{"formula": "K3Mn2Br7", "sg": "P63", "xc": "HSE06", "band gap narrowing due to parallel spin alignment (HSE06) [eV]": 0.81, "FM-state bandgap (HSE06) [eV]": 3.66}
{"formula": "ordered RbI0.5Cl0.5", "sg": "Fm-3m", "xc": "HSE06", "calculated energy band gap [eV]": 5.40}
{"formula": "KLi2Be3P3", "sg": "P63/mmc", "xc": "r²SCAN+rVV10", "B0 [GPa]": 56}
{"formula": "Na2RuP", "sg": "P4/nmm", "xc": "r2SCAN", "net magnetic moment μ [μB per atom]": 0.00}